DFT results

Calculations on C2NbTa(11-20) [P-6m2] (d_slab = 7.4 Å) with DFT-LDA (remark: doubtful: it includes the strain energy of another functional's geometry) yield a surface energy per unit area of 2.72 J m-2. With GGA-PBEsol, we obtain for a (0 1 0)-oriented surface of LiTaO3 (lithium tantalate) [Cmcm] (d_slab = 15.1 Å) a surface energy per unit area of 3.14 J m-2.